Calculations on an O atom (bonded to 3 In; 3.38 Å from the defect) at an O vacancy holding one H (charge +1; as H on metal; the missing O was bonded to 2 In and 1 Ga; nearest metals Ga at 1.8 Å, In at 2.3 Å, In at 2.4 Å, Ga at 3.3 Å and Zn at 3.4 Å) in a-InGaZnO<sub>4</sub> (low density, 4.75 g/cc) with r²SCAN (remark: such values missed their lab check; a learned potential made the glass) yield a quadrupole coupling C_Q of ¹⁷O of 5.64 MHz and a field-gradient asymmetry η of 0.33.